First-principles data

compound  system  theory  remark  principal ⁶⁹Ga hyperfine value (smallest in size) [MHz]  principal ⁶⁹Ga hyperfine value (middle in size) [MHz]  principal ⁶⁹Ga hyperfine value (largest in size) [MHz]
gallium mononitride (GaN)  K at the Ga position (K_Ga), charge +1, spin 3/2, about Cs symmetry, nucleus: Ga with 4 N at 1.92 to 1.94 Å, 1.94 Å from the atom with the most spin, mean of 4 alike  HSE06  a state with opposed spins is lower; the ground state is unsure; the isotropic part lacks core polarization  -31.1  -31.9  -32.7